Computed values

GGA-PBE run on 2H-silicon carbide in P6₃mc, no. 186, starting prototype: wurtzite (remark: doubtful: it includes the strain energy of another functional's geometry) finished: energy relative to the P3m1 phase = 3.89 meV per atom